Computed values

With PET-OMat-S (machine-learned potential), we obtain for tetragonal CoIrFe4Si2 (P-4m2, #115) (remark: without LO-TO splitting) a highest optical phonon frequency at Γ of 346 cm⁻¹.
With MACE-MPA-0 (machine-learned potential), we obtain for monoclinic Ga6Ag2AuPd (P2, #3) (remark: without LO-TO splitting) a highest optical phonon frequency at Γ of 172 cm⁻¹.
Calculations on monoclinic TlNiS (C2/m, #12) with HSE06 (remark: doubtful: it relaxed to a cell whose proportions differ from the given one's by over 8%; without LO-TO splitting) yield a highest optical phonon frequency at Γ of 386 cm⁻¹.
With PET-OMat-S (machine-learned potential), we obtain for trigonal Pt2RuTiSi5 (P3m1, #156) (remark: without LO-TO splitting) a highest optical phonon frequency at Γ of 328 cm⁻¹.
With MACE-MPA-0 (machine-learned potential), we obtain for trigonal GaRhCr (P3m1, #156) (remark: without LO-TO splitting) a highest optical phonon frequency at Γ of 220 cm⁻¹.
Calculations on tetragonal CaSi4O4 (I4_1/amd, #141) with MACE-MPA-0 (machine-learned potential) (remark: without LO-TO splitting) yield a highest optical phonon frequency at Γ of 1154 cm⁻¹.
Calculations on tetragonal XeF2 (I4/mmm, #139) with HSE06+D3 (remark: without LO-TO splitting) yield a highest optical phonon frequency at Γ of 521 cm⁻¹.
Calculations on orthorhombic Ga4PdCa (Cmcm, #63) with PET-OMat-S (machine-learned potential) (remark: without LO-TO splitting) yield a highest optical phonon frequency at Γ of 221 cm⁻¹.
Calculations on Ti5Cu3Pt2 (P3m1) with PET-OMat-S (machine-learned potential) (remark: without LO-TO splitting) yield a highest optical phonon frequency at Γ of 280 cm⁻¹.
With SevenNet-l3i5 (machine-learned potential), we obtain for tetragonal PtRuCaSi2 (I-4m2, #119) (remark: without LO-TO splitting) a highest optical phonon frequency at Γ of 389 cm⁻¹.
With SevenNet-0 (machine-learned potential), we obtain for cubic PdTa3 (Pm-3n, #223) (remark: without LO-TO splitting) a highest optical phonon frequency at Γ of 179 cm⁻¹.
With CHGNet 0.3.0 (machine-learned potential), we obtain for monoclinic Rh2CaBaO8 (C2, #5) (remark: without LO-TO splitting) a highest optical phonon frequency at Γ of 617 cm⁻¹.
With rVV10, we obtain for HfPt2S3Se3 (P3m1) (remark: without LO-TO splitting) a highest optical phonon frequency at Γ of 308 cm⁻¹.
Calculations on tetragonal Cd2Mg2Sr (I4/mmm, #139) with PBEsol (remark: without LO-TO splitting) yield a highest optical phonon frequency at Γ of 224 cm⁻¹.
With PET-OMat-S (machine-learned potential), we obtain for tetragonal PtPd3Nb4Si8 (I-42m, #121) (remark: without LO-TO splitting) a highest optical phonon frequency at Γ of 336 cm⁻¹.
With PBEsol, we obtain for monoclinic NbTaLu2N4O2 (Pm, #6) (remark: without LO-TO splitting) a highest optical phonon frequency at Γ of 854 cm⁻¹.